Computed values

Formula	Case	Functional	Remark	⁹¹Zr principal hyperfine coupling constant of smallest magnitude [MHz]	Intermediate-magnitude principal value of the ⁹¹Zr hyperfine tensor [MHz]	Largest-magnitude principal value of the ⁹¹Zr hyperfine tensor [MHz]
monoclinic ZrO2	pair made of the hydrogen interstitial and a scandium substitutional on zirconium, charge -1, spin 1/2, about C1 symmetry, nucleus: Zr with 7 O at 2.04 to 2.29 Å, 3.39 Å from the atom with the most spin	HSE	hardly checked against measurements for such a metal; this charge is never the stable one; much of the isotropic part may be the PAW potential's error; the isotropic part is numerically unsure by about 3 MHz; the orbital term is left out, and may be large; the isotropic part lacks core polarization	7.65	11.3	13.2